Calculated properties

r²SCAN ΔSCF on r²SCAN+rVV10 geometries predicts that a surface O atom (bonded to Si, and to Sb of the adsorbate; 0.3 Å below the adsorbate-free surface's top heavy atom) beside the adsorbed product of the step O-SbCl2* + Te(SiMe3)2 → O-SbCl(Te(SiMe3))* + SiMe3Cl (earlier: SbCl3 binds at O-H and loses Cl as HCl) on hydroxylated α-cristobalite SiO2(101) (single silanols, 4.9 OH/nm²) (coverage 0.61 per nm²) (remark: its lab check passed, but had no case like this; the product may have lower forms) has a ΔBE_initial(O 1s) vs. substrate peak of -0.44 eV.
r²SCAN ΔSCF predicts that the Lu–Y complex (Lu_Hf–Y_Hf) in baddeleyite-type HfO2 (charge 0, atom: O with 1 O at 1.50 Å, 1 Hf at 2.20 Å, 1 Lu at 2.20 Å and 1 Y at 3.02 Å, 2.2 Å from the defect) (remark: such values missed their lab check) has an initial-state O 1s binding-energy shift with respect to the corresponding site in the pristine crystal of 2.44 eV.
PBEsol ΔSCF on HSE06 geometries gives an O atom (bonded to 4 Zr at 2.11 to 2.36 Å; 2.2 Å from the defect's centre; 5.9 Å into the amorphous ZrO2 from the interface) at an O vacancy (charge +1; spin moment 1 μB; 5.6 Å into the amorphous ZrO2 from the interface) in a stack of ZrO2 on Al2O3 (both amorphous) (remark: atoms' shifts narrowly missed their lab check; one small model of the interface; includes a wider rearrangement of the stack) an oxygen 1s chemical shift excluding final-state screening, referred to the average photoemission line inside the amorphous ZrO2 film without the defect of 0.64 eV and a core-hole relaxation contribution to the O 1s chemical shift vs. the defect-free a-ZrO2 interior average of -0.06 eV.
r²SCAN ΔSCF on r²SCAN+rVV10 geometries gives an O atom (bonded to Ru) of intact adsorbed RuO4 on adsorbate-free Pt(111) (coverage 0.94 per nm²) (remark: not checked against measurements) an O 1s BE shift, initial-state part (adsorbate-free surface WF added, reference: O bonded to Ru in gas-phase RuO4) of -0.76 eV.
r²SCAN ΔSCF on r²SCAN+rVV10 geometries predicts that an O atom (in CHO2; bonded to C, and to 2 La of the surface; accepting an H bond from O) of the adsorbed product of the step OH* + HCOOH → O2CH* + H2O on hydroxylated hexagonal La2O3(0001) surface at a coverage of 10.0 OH nm⁻² (coverage 0.83 per nm²) (remark: its lab check passed, but had no case like this; one of several forms of this termination; the surface is metastable, as it has a lower form; the substrate's O line converged slowly; the product may have lower forms) has a ΔBE_initial(O 1s) vs. substrate peak of 2.31 eV.
PBEsol ΔSCF on HSE06 geometries gives an O atom (bonded to 1 Si at 1.64 Å and 1 As at 1.83 Å with an angle of 110°; bonded to the added As; 0.9 Å into the amorphous Si3N4 from the interface) at a Si dangling bond (backed by two N and one O) with As in place of the Si (charge -1; spin moment 1 μB; 0.1 Å into the amorphous Si3N4 from the interface) in a stack of SiO2/Si3N4 interface (remark: atoms' shifts narrowly missed their lab check; one small model of the interface) an initial-state O 1s binding energy shift relative to the same atom in the defect-free structure of -0.88 eV and a final-state term of ΔE_B(O 1s) relative to the same atom in the defect-free model of -0.61 eV.
PBEsol ΔSCF on HSE06 geometries gives an O atom (bonded to 1 H at 0.96 Å, 1 Zn at 1.99 Å, 1 In at 2.17 Å and 1 Hf at 2.36 Å; bonded to the added H; 0.1 Å into the amorphous InGa3Zn2O8 from the interface) at a Ga vacancy with added 2 H (charge +2; spin moment 1 μB; 2.3 Å into the amorphous InGa3Zn2O8 from the interface) in a stack of HfO2 on InGa3Zn2O8 (both amorphous) (remark: atoms' shifts narrowly missed their lab check; one small model of the interface; includes a wider rearrangement of the stack; an unsure alignment; atoms move off their sites; the passivant doesn't stay bonded at the defect) an oxygen 1s chemical shift excluding final-state screening, referred to the average photoemission line inside the amorphous InGa3Zn2O8 film without the defect of 0.80 eV and a core-hole relaxation contribution to the O 1s chemical shift vs. the defect-free a-InGa3Zn2O8 interior average of 0.68 eV.
r²SCAN ΔSCF on r²SCAN+rVV10 geometries gives an O atom (in C4H10AlO3; bonded to H, O and Al; donating an H bond to O) of the adsorbed product of the step O-AlEt2* + O3 → O-AlEt(CH2CH2-OOOH)* (earlier: AlEt3 monomer binds at O-H and loses Et as C2H6) on hydroxylated α-Al2O3(0001), with 15.3 bridging OH per nm² (coverage 0.73 per nm²) (remark: not checked against measurements; the product may have lower forms) an oxygen 1s binding energy shift excluding final-state relaxation (measured from O bonded to one neighbouring O in O3 vapour) of -2.00 eV.
r²SCAN ΔSCF on r²SCAN+rVV10 geometries gives an O atom (in HO2; bonded to H and O, and to In of the surface) of the adsorbed product of the step OH* + H2O2 → OOH* + H2O on surface-hydroxylated bixbyite-structured In2O3(111) bearing 3.4 bridge-bonded OH per nm² (coverage 0.56 per nm²) (remark: not checked against measurements; the product may have lower forms) an initial-state contribution to the O 1s XPS shift relative to O bonded to H and O in the isolated H2O2 molecule of 0.11 eV.
r²SCAN ΔSCF on r²SCAN+rVV10 geometries predicts that an O atom (in C9H17N2O3Zr; bonded to H and O; accepting an H bond from O, donating an H bond to O) of the adsorbed product of the step O-Zr(C5H5)(NMe2)2* + O3 → O-Zr(C5H5)(NMe2)(NMeCH2-OOOH)* (earlier: ZrCp(NMe2)3 binds at O-H and loses NMe2 as HNMe2) on ZrO2(-111) (monoclinic, hydroxylated, bridging OH at 4.5 nm⁻²) (coverage 0.75 per nm²) (remark: its lab check passed, but had no case like this; the product may have lower forms) has a ΔBE_initial(O 1s) vs. substrate peak of 2.81 eV.